HSE06-D3//r2SCAN+rVV10 gives Si$_{2}$Cl$_{6}$ on amorphous SiO$_{2}$ with 4.1 OH/nm² (coverage 0.69 per nm², intact) (remark: the same calculation in r2SCAN+rVV10 missed its lab check; one small patch, and a learned potential made the glass; the surface is metastable, as it has a lower form) a binding energy to the surface (negative if bound) of -0.97 eV.

r2SCAN+rVV10 predicts that the F adatom on hydroxylated monoclinic ZrO$_{2}$(-111) with 4.5 bridging OH per nm² (coverage 0.75 per nm²) (remark: not checked against measurements; a bond of the surface opens) has a binding energy to the surface (negative if bound) of -2.95 eV and an adsorption energy with respect to 1/2 F$_{2}$(g) of -2.09 eV.

ωB97M-V//r2SCAN+rVV10 predicts that EtSH adsorbed on bare Si(100), with buckled dimers (p(2×2)) (coverage 0.85 per nm², intact) (remark: the same calculation in r2SCAN+rVV10 missed its lab check; at best metastable, as a reacted form is lower in r2SCAN+rVV10) has a binding energy to the surface (negative if bound) of -1.42 eV.

r2SCAN+rVV10 predicts that SiH3(NiPr2) adsorbed on amorphous Si3N4 with 4.3 NH2 and 4.3 NH per nm² (coverage 0.86 per nm², intact) (remark: not checked against measurements; one small patch, and a learned potential made the glass; the surface is metastable, as it has a lower form) has a binding energy to the surface (negative if bound) of -0.68 eV.

RPBE-D3//r2SCAN+rVV10 predicts that adsorbed CF on a bare α-Al$_{2}$O$_{3}$ (0001) surface (coverage 0.73 per nm², intact) (remark: not checked against measurements; at best metastable, as a reacted form is lower in r2SCAN+rVV10) has a binding energy to the surface (negative if bound) of -1.48 eV.

r2SCAN+rVV10 in VASP predicts that tBuOH adsorbed on Ru(0001), with a full layer of H in fcc hollows (coverage 0.99 per nm², intact) (remark: not checked against measurements) has a binding energy to the surface (negative if bound) of -0.44 eV.

r2SCAN+rVV10//rev-vdW-DF2 gives Mo(N(CH3)2)4 adsorbed on Mo(110) precovered with 9.1 NH per nm² (1.75 nm² cell) (remark: the same calculation in rev-vdW-DF2 missed its lab check on clean surfaces; the layer rearranges into a higher form than its reference, and a lower one may exist) a ΔE$_{ads}$ (negative for stable adsorption) of -1.79 eV.

rev-vdW-DF2 gives NHNH* on Hf/N-terminated HfN(100) (remark: this method missed its lab check; the program warned about an electronic state) a ΔE$_{ads}$ (negative for stable adsorption) of -3.07 eV and a formation energy w.r.t. NH$_{3}$(g) + H$_{2}$(g) of 0.18 eV.

rev-vdW-DF2//r2SCAN+rVV10 gives SiH$_{3}$Cl on hydroxylated anatase TiO$_{2}$(001) with 4.7 terminal OH per nm² (coverage 0.78 per nm², intact) (remark: not checked against measurements; partly dissociated, with a bond stretched by over 18%; the real surface's reconstruction is left out) a binding energy to the surface (negative if bound) of -0.44 eV.

ωB97M-V//r2SCAN+rVV10 gives SiBr4 adsorbed on hydroxylated monoclinic HfO2(-111), with 2.3 terminal OH and 2.3 bridging OH per nm² (coverage 0.76 per nm², intact) (remark: not checked against measurements; partly dissociated, with a bond stretched by over 18%; distant slab atoms move, so it may depend on the cell's size; at best metastable, as a reacted form is lower in r2SCAN+rVV10) a binding energy to the surface (negative if bound) of -1.89 eV.

rev-vdW-DF2 predicts that cod adsorbed on Rh(111) (cod: 1,5-cyclooctadiene) (remark: this method missed its lab check) has a ΔE$_{ads}$ (negative for stable adsorption) of -2.06 eV and a formation energy w.r.t. CH$_{4}$(g) + H$_{2}$(g) of 6.13 eV.

optB88-vdW//rev-vdW-DF2 gives CH$_{3}$F_ads on cobalt (0001) (remark: the same calculation in rev-vdW-DF2 missed its lab check) a ΔE$_{ads}$ (negative for stable adsorption) of -0.27 eV and a reaction energy to form it from the gases CH$_{4}$, HF and H$_{2}$ of 0.80 eV.